DFT results

Formula; Method; Remark; Result
O-site N dopant in amorphous InGaZnO (In/Ga/Zn = 1/1/4); HISS; "a learned potential made the glass; not checked against measurements, and a related check on crystals missed; the sites that gave a value needn't be typical"; "standard deviation over sites of the reaction energy of filling the O vacancy (from ½N2, charge 0 when empty and -1 when filled, Fermi level at the conduction band minimum) 0.66 eV; standard deviation over sites of the reaction energy of filling the O vacancy (from ½N2, charge +2 when empty and -1 when filled, Fermi level at the conduction band minimum) 0.54 eV"
fluorine substituting for oxygen in amorphous indium gallium oxide with In:Ga = 1:1; HISS; "a learned potential made the glass; not checked against measurements; the sites that gave a value needn't be typical"; "standard deviation over sites of the reaction energy of filling the O vacancy (from ½F2, charge 0 when empty and +1 when filled, Fermi level at the conduction band minimum) 0.52 eV; standard deviation over sites of the reaction energy of filling the O vacancy (from ½F2, charge +2 when empty and +1 when filled, Fermi level at the conduction band minimum) 0.69 eV"
O-site Cl dopant in amorphous InGaZnO (In/Ga/Zn = 2/1/1); DD-PBE0; "a learned potential made the glass; not checked against measurements"; "standard deviation over sites of the reaction energy of filling the O vacancy (from ½Cl2, charge 0 when empty and +1 when filled, Fermi level at the conduction band minimum) 0.52 eV; standard deviation over sites of the reaction energy of filling the O vacancy (from ½Cl2, charge +2 when empty and +1 when filled, Fermi level at the conduction band minimum) 0.68 eV"
fluorine substituting for oxygen in amorphous indium gallium oxide with In:Ga = 1:2; HISS; "a learned potential made the glass; not checked against measurements"; "standard deviation over sites of the reaction energy of filling the O vacancy (from ½F2, charge 0 when empty and +1 when filled, Fermi level at the conduction band minimum) 0.51 eV; standard deviation over sites of the reaction energy of filling the O vacancy (from ½F2, charge +2 when empty and +1 when filled, Fermi level at the conduction band minimum) 0.73 eV"
chlorine substituting for oxygen in amorphous indium zinc oxide with In:Zn = 2:1; HISS; "a learned potential made the glass; not checked against measurements"; standard deviation over sites of the reaction energy of filling the O vacancy (from ½Cl2, charge +2 when empty and +1 when filled, Fermi level at the conduction band minimum) 1.03 eV
O-site N dopant in amorphous InGaZnO (In/Ga/Zn = 4/1/1); HISS; "a learned potential made the glass; not checked against measurements, and a related check on crystals missed; the sites that gave a value needn't be typical"; standard deviation over sites of the reaction energy of filling the O vacancy (from ½N2, charge +2 when empty and -1 when filled, Fermi level at the conduction band minimum) 0.56 eV
fluorine substituting for oxygen in amorphous indium gallium oxide with In:Ga = 3:1; DD-PBE0; "a learned potential made the glass; not checked against measurements; the sites that gave a value needn't be typical"; standard deviation over sites of the reaction energy of filling the O vacancy (from ½F2, charge 0 when empty and +1 when filled, Fermi level at the conduction band minimum) 0.36 eV
O-site N dopant in amorphous InGaZnO (In/Ga/Zn = 4/2/3); HSE06 (relaxed in HSE06); "a learned potential made the glass; not checked against measurements, and a related check on crystals missed"; standard deviation over sites of the reaction energy of filling the O vacancy (from ½N2, charge 0 when empty and -1 when filled, Fermi level at the conduction band minimum) 0.68 eV
N_O defect in amorphous InGaZnO₄ with a low mass density of 5.53 g cm⁻³; hybrid DFT (HSE06); "a learned potential made the glass; not checked against measurements, and a related check on crystals missed; the sites that gave a value needn't be typical"; "standard deviation over sites of the reaction energy of filling the O vacancy (from ½N2, charge 0 when empty and -1 when filled, Fermi level at the conduction band minimum) 0.63 eV; standard deviation over sites of the reaction energy of filling the O vacancy (from ½N2, charge +2 when empty and -1 when filled, Fermi level at the conduction band minimum) 0.82 eV"
fluorine substituting for oxygen in amorphous indium gallium oxide with In:Ga = 2:1; HSE06 (relaxed in HSE06); "a learned potential made the glass; not checked against measurements; the sites that gave a value needn't be typical"; "standard deviation over sites of the reaction energy of filling the O vacancy (from ½F2, charge 0 when empty and +1 when filled, Fermi level at the conduction band minimum) 0.24 eV; standard deviation over sites of the reaction energy of filling the O vacancy (from ½F2, charge +2 when empty and +1 when filled, Fermi level at the conduction band minimum) 0.40 eV"
F on O's site in amorphous In-Ga-Zn oxide (In:Ga:Zn = 3:2:1); HSE06 (relaxed in HSE06); "a learned potential made the glass; not checked against measurements"; "standard deviation over sites of the reaction energy of filling the O vacancy (from ½F2, charge 0 when empty and +1 when filled, Fermi level at the conduction band minimum) 0.32 eV; standard deviation over sites of the reaction energy of filling the O vacancy (from ½F2, charge +2 when empty and +1 when filled, Fermi level at the conduction band minimum) 0.32 eV"
fluorine substituting for oxygen in amorphous indium zinc oxide with In:Zn = 1:1; HSE06 (relaxed in HSE06); "a learned potential made the glass; not checked against measurements"; standard deviation over sites of the reaction energy of filling the O vacancy (from ½F2, charge +2 when empty and +1 when filled, Fermi level at the conduction band minimum) 0.33 eV
O-site F dopant in amorphous InGaZnO (In/Ga/Zn = 10/1/1); HISS; "a learned potential made the glass; not checked against measurements"; standard deviation over sites of the reaction energy of filling the O vacancy (from ½F2, charge +2 when empty and +1 when filled, Fermi level at the conduction band minimum) 0.39 eV
amorphous Ga₂O₃ with one O atom replaced by F; HISS; "a learned potential made the glass; not checked against measurements"; "standard deviation over sites of the reaction energy of filling the O vacancy (from ½F2, charge 0 when empty and +1 when filled, Fermi level at the conduction band minimum) 0.26 eV; standard deviation over sites of the reaction energy of filling the O vacancy (from ½F2, charge +2 when empty and +1 when filled, Fermi level at the conduction band minimum) 0.61 eV"
F on O's site in amorphous In-Zn oxide (In:Zn = 1:2); DFT (r2SCAN); "a learned potential made the glass; not checked against measurements"; standard deviation over sites of the reaction energy of filling the O vacancy (from ½F2, charge +2 when empty and +1 when filled, Fermi level at the conduction band minimum) 0.61 eV
amorphous In₂O₃ with one O atom replaced by F; hybrid DFT (HSE06); "a learned potential made the glass; not checked against measurements; the sites that gave a value needn't be typical"; "standard deviation over sites of the reaction energy of filling the O vacancy (from ½F2, charge 0 when empty and +1 when filled, Fermi level at the conduction band minimum) 0.28 eV; standard deviation over sites of the reaction energy of filling the O vacancy (from ½F2, charge +2 when empty and +1 when filled, Fermi level at the conduction band minimum) 0.50 eV"
F on O's site in amorphous In-Ga-Zn oxide (In:Ga:Zn = 2:1:3); HISS; "a learned potential made the glass; not checked against measurements; the sites that gave a value needn't be typical"; standard deviation over sites of the reaction energy of filling the O vacancy (from ½F2, charge +2 when empty and +1 when filled, Fermi level at the conduction band minimum) 0.47 eV
O-site Cl dopant in amorphous InGaZnO (In/Ga/Zn = 2/3/1); DD-PBE0; "a learned potential made the glass; not checked against measurements; the sites that gave a value needn't be typical"; "standard deviation over sites of the reaction energy of filling the O vacancy (from ½Cl2, charge 0 when empty and +1 when filled, Fermi level at the conduction band minimum) 0.62 eV; standard deviation over sites of the reaction energy of filling the O vacancy (from ½Cl2, charge +2 when empty and +1 when filled, Fermi level at the conduction band minimum) 0.61 eV"
O-site F dopant in amorphous InGaZnO (In/Ga/Zn = 2/1/2); HISS; "a learned potential made the glass; not checked against measurements; the sites that gave a value needn't be typical"; standard deviation over sites of the reaction energy of filling the O vacancy (from ½F2, charge 0 when empty and +1 when filled, Fermi level at the conduction band minimum) 0.45 eV
N on O's site in amorphous In-Ga-Zn oxide (In:Ga:Zn = 3:1:1); DFT (r2SCAN); "a learned potential made the glass; not checked against measurements, and a related check on crystals missed"; standard deviation over sites of the reaction energy of filling the O vacancy (from ½N2, charge 0 when empty and -1 when filled, Fermi level at the conduction band minimum) 0.59 eV
O-site Cl dopant in amorphous InGaZnO (In/Ga/Zn = 5/1/3); HISS; "a learned potential made the glass; not checked against measurements; the sites that gave a value needn't be typical"; "standard deviation over sites of the reaction energy of filling the O vacancy (from ½Cl2, charge 0 when empty and +1 when filled, Fermi level at the conduction band minimum) 0.56 eV; standard deviation over sites of the reaction energy of filling the O vacancy (from ½Cl2, charge +2 when empty and +1 when filled, Fermi level at the conduction band minimum) 1.02 eV"
O-site F dopant in amorphous InGaZnO (In/Ga/Zn = 1/2/1); hybrid DFT (HSE06); "a learned potential made the glass; not checked against measurements; the sites that gave a value needn't be typical"; "standard deviation over sites of the reaction energy of filling the O vacancy (from ½F2, charge 0 when empty and +1 when filled, Fermi level at the conduction band minimum) 0.42 eV; standard deviation over sites of the reaction energy of filling the O vacancy (from ½F2, charge +2 when empty and +1 when filled, Fermi level at the conduction band minimum) 0.45 eV"
O-site Cl dopant in amorphous InGaZnO (In/Ga/Zn = 5/1/6); HISS; "a learned potential made the glass; not checked against measurements"; "standard deviation over sites of the reaction energy of filling the O vacancy (from ½Cl2, charge 0 when empty and +1 when filled, Fermi level at the conduction band minimum) 0.58 eV; standard deviation over sites of the reaction energy of filling the O vacancy (from ½Cl2, charge +2 when empty and +1 when filled, Fermi level at the conduction band minimum) 0.40 eV"
O-site Cl dopant in amorphous InGaZnO (In/Ga/Zn = 1/3/2); DFT (r2SCAN); "a learned potential made the glass; not checked against measurements"; "standard deviation over sites of the reaction energy of filling the O vacancy (from ½Cl2, charge 0 when empty and +1 when filled, Fermi level at the conduction band minimum) 0.51 eV; standard deviation over sites of the reaction energy of filling the O vacancy (from ½Cl2, charge +2 when empty and +1 when filled, Fermi level at the conduction band minimum) 0.53 eV"
O-site N dopant in amorphous InGaZnO (In/Ga/Zn = 1/1/2); HSE06 (relaxed in HSE06); "a learned potential made the glass; not checked against measurements, and a related check on crystals missed"; "standard deviation over sites of the reaction energy of filling the O vacancy (from ½N2, charge 0 when empty and -1 when filled, Fermi level at the conduction band minimum) 0.51 eV; standard deviation over sites of the reaction energy of filling the O vacancy (from ½N2, charge +2 when empty and -1 when filled, Fermi level at the conduction band minimum) 0.58 eV"